Calculated properties

We ran DFT-PBEsol on Ruddlesden-Popper Sr2TiO4 with 1 Sn for Ti in 4 formula units (stress-free, space group P4/m) (remark: not checked against measurements) and found that its calculated bandgap is 1.99 eV.
When the 180° DW parallel to (101̄0) in R3c LiTaO₃ (X wall, -2% biaxial strain in the (0001) plane) is calculated with HSE06 on r2SCAN+rVV10 geometries (remark: not checked against measurements), the calculated bandgap (of a single domain, on the supercell's k-mesh) is 5.49 eV, the calculated bandgap (with the walls, on the supercell's k-mesh) is 5.06 eV, the valence-band offset relative to a single domain is 0.06 eV and the conduction band edge energy referenced to the single-domain conduction band edge is -0.37 eV.
When a perovskite CaTiO₃ supercell of 8 formula units with 2 Ti replaced by Ga and 1 O removed (lowest-energy configuration found, zero stress, space group Pm) is calculated with DD-PBE0 on r2SCAN+rVV10 geometries (remark: not checked against measurements), the calculated bandgap is 4.04 eV.
We ran DFT-r2SCAN on wurtzite GaN with 16.7% Mg and 16.7% Si on the cation sublattice ((0001) epitaxial film, -2% biaxial strain, alloy modeled by one Ga₃₂Mg₈Si₈N₄₈ SQS) (remark: the same calculation in HSE06 missed its lab check) and found that its calculated bandgap (counting any defect levels) is 2.19 eV.
We ran HSE06 on r2SCAN+rVV10 geometries on Gd-doped wurtzite GaN with Gd on 16.7% of cation sites ((0001) epitaxial film, -2% biaxial strain, alloy modeled by one Ga₄₀Gd₈N₄₈ SQS) (remark: this method missed its lab check; 4f levels left out) and found that its calculated bandgap (counting any defect levels) is 3.13 eV.
We ran DFT-PBEsol on polar o-ZrO₂ co-doped with cation-site Ta (12.5%) and anion-site N (6.25%) (zero stress, one Zr₂₈Ta₄O₆₀N₄ special quasirandom structure (SQS)) (remark: not checked against measurements) and found that its calculated bandgap (counting any defect levels) is 3.10 eV.
We ran HSE06 on r2SCAN+rVV10 geometries on polar orthorhombic (Pca21) ZrO2 with Sc on 6.25% of the cation sites and compensating vacancies on 1.56% of the O sites (stress-free, one quasi-random Zr30Sc2O63 cell) (remark: not checked against measurements) and found that its calculated bandgap (counting any defect levels) is 4.92 eV.
When the antipolar Pbca phase of ZrO₂ with Sc substituted on 6.25% of the cation sites and 1.56% of the O sites vacant for charge compensation (coherent with the (001) plane of the polar phase at +2% biaxial strain, in its own most stable orientation, one SQS supercell (Zr₃₀Sc₂O₆₃)) is calculated with HSE06 on r2SCAN+rVV10 geometries (remark: not checked against measurements), the calculated bandgap (counting any defect levels) is 5.02 eV.
When monoclinic Hf₀.₅Zr₀.₅O₂ (P21/c) (zero stress, one Hf₁₆Zr₁₆O₆₄ special quasirandom structure (SQS)) is calculated with r2SCAN+rVV10, the calculated bandgap is 4.30 eV.
When Y-doped wurtzite Al₀.₈₃Sc₀.₁₇N with Y on 16.7% of cation sites (no applied stress, one quasirandom Al₃₂Sc₈Y₈N₄₈ supercell, single-domain homogeneous reversal by way of the h-BN-type structure) is calculated with HSE06 on r2SCAN+rVV10 geometries, the calculated bandgap (at the transition state) is 2.66 eV.
We ran DFT-PBEsol on polar orthorhombic Hf₀.₅Zr₀.₅O₂ (space group 29) with cation-site Lu at 18.8% and compensating O vacancies on 4.69% of the O sublattice (zero stress, one Hf₁₃Zr₁₃Lu₆O₆₁ special quasirandom structure (SQS)) (remark: not checked against measurements; the polar phase is strongly distorted) and found that its calculated bandgap (counting any defect levels) is 3.34 eV.
We ran HSE06 on r2SCAN+rVV10 geometries on 6.25 cat% Sr-doped polar orthorhombic ZrO₂ (Pca21) with charge-compensating vacancies on 3.12% of the oxygen sites and dopants sequentially filling neighboring cation layers perpendicular to the c axis (crossing pathway (O through the cation planes, via Pbcm), uniform ferroelectric switching in a Zr₃₀Sr₂O₆₂ supercell at zero stress) and found that its calculated bandgap (at the transition state) is 4.74 eV.
When wurtzite AlN with In on 33.3% of the cation sites (stress-free, one quasi-random Al32In16N48 cell, uniform polarization reversal through the layered hexagonal structure) is calculated with HSE06 on r2SCAN+rVV10 geometries, the calculated bandgap (at the transition state) is 2.68 eV.
When polar orthorhombic ZrO₂ containing Ce on 12.5% of the cation sites in a planar arrangement, adjacent cation planes normal to the a axis being filled in turn (Zr₂₈Ce₄O₆₄ cell at zero stress, most favorable ferroelectric switching path found without constraints in 32 formula units) is calculated with HSE06 on r2SCAN+rVV10 geometries, the calculated bandgap (at the transition state) is 3.98 eV.
When zinc blende AlN doped with 25% Gd on the cation sites (zero stress, one Al₃₆Gd₁₂N₄₈ special quasirandom structure (SQS)) is calculated with HSE06 on r2SCAN+rVV10 geometries (remark: this method missed its lab check; 4f levels left out), the calculated bandgap (counting any defect levels) is 3.82 eV.
We ran DFT-r2SCAN on h-BN-like Al₀.₈₃Sc₀.₁₇N with 2.08% Lu substitution on the cation sublattice, layers constrained to be planar (zero stress, one Al₃₉Sc₈LuN₄₈ special quasirandom structure (SQS)) (remark: the same calculation in HSE06 missed its lab check) and found that its calculated bandgap (counting any defect levels) is 2.56 eV.